First-principles data

Formula; Space group; Theory; Result
Cs2TiO2S; Cmcm, No. 63; DFT (r2SCAN); "principal EFG component V_zz at the Cs site -5.71 ×10²¹ V/m²; Cs quadrupolar asymmetry parameter η_Q 0.74; magnitude of e²qQ/h at the Cs site 0.473 MHz; Cs NQR frequency ν_NQR (highest line) 0.096 MHz; principal EFG component V_zz at the Ti site 7.83 ×10²¹ V/m²; Ti quadrupolar asymmetry parameter η_Q 0.37"
LaAuGa; P-6m2; DFT (r2SCAN); "orbital-resolved DOS at E_F for La 5d (eV⁻¹ per La atom) 0.70; orbital-resolved DOS at E_F for La 4f (eV⁻¹ per La atom) 0.079; orbital-resolved DOS at E_F for Au 5d (eV⁻¹ per Au atom) 0.038; orbital-resolved DOS at E_F for Ga 4s (eV⁻¹ per Ga atom) 0.019; orbital-resolved DOS at E_F for Ga 4p (eV⁻¹ per Ga atom) 0.29"